* pristine Mo(110), surface Mo atom (bonded to 10 Mo, and to C of the adsorbate; 0.1 Å above the adsorbate-free surface's top heavy atom) beside intact adsorbed MeCHO, coverage 0.89 per nm²: PBEsol ΔSCF on r2SCAN+rVV10 geometries core-level Mo 3d5/2 binding energy (from the Fermi level, calibrated to one measured line) 227.77 eV, core-level Mo 3d5/2 binding-energy shift (relative to the substrate's own line) -0.13 eV